DFT results

[DFT (PBEsol)] bcc-Mo Σ11[1-10](332) STGB with N impurities, 1.07 solute atoms per nm² (remark: the same calculation in r2SCAN missed its lab check): lowest segregation energy E_seg,min with respect to the most stable solute site in bulk Mo (negative if bound) = -2.26 eV